[DFT-PBEsol] MAB phase AlMo2B2: G-modulus = 144 GPa, Young's modulus E = 362 GPa
[r2SCAN+rVV10] GaBiF8 [C2/m] (remark: or more): largest principal effective mass of holes = 50 mₑ
[DFT-r2SCAN] Ca8Al3 [P-1]: E_form = -0.18 eV/atom
[DFT-r2SCAN] CoFeB8 [P2/m]: K_0 = 272 GPa
[r2SCAN+rVV10] Ti3TaVO11 [P21/m]: V/N = 11.6 A^3/atom
[HSE06+D3] CuAgP2N4 [I-4]: theoretical electronic band gap = 3.69 eV
[DFT-r2SCAN] Ag4NiTi4 [I4/mmm]: density = 7.71 g/cc, energy above the lowest-energy combination of other phases = 16 meV per atom, cohesive energy = 3.98 eV/atom, total DOS at the Fermi energy = 0.54 per eV per atom
[r2SCAN+rVV10] MoNbO4 [P2_1]: theoretical minimum vertical gap between the valence and conduction bands = 0.37 eV